According to r2SCAN, NaSnF$_{5}$ [C2/c, no. 15] has a Bader partial charge averaged over Na sites of 0.92 e, a Bader partial charge averaged over Sn sites of 2.85 e and a Bader partial charge averaged over F sites of -0.75 e. At the r2SCAN level, La2NiN [Cmcm] shows a Bader partial charge averaged over La sites of 1.42 e, a Bader partial charge averaged over Ni sites of -1.02 e and a Bader partial charge averaged over N sites of -1.82 e. According to r²SCAN+U, Sr$_{2}$VO$_{4}$ [P2$_{1}$/c, no. 14] has a Bader partial charge averaged over Sr sites of 1.62 e, a Bader partial charge averaged over V sites of 2.02 e and a Bader partial charge averaged over O sites of -1.31 e. According to r²SCAN+rVV10, KLiThSe$_{3}$ [Cmcm, no. 63] has a Bader partial charge averaged over K sites of 0.83 e, a Bader partial charge averaged over Li sites of 0.87 e, a Bader partial charge averaged over Th sites of 2.24 e and a Bader partial charge averaged over Se sites of -1.31 e.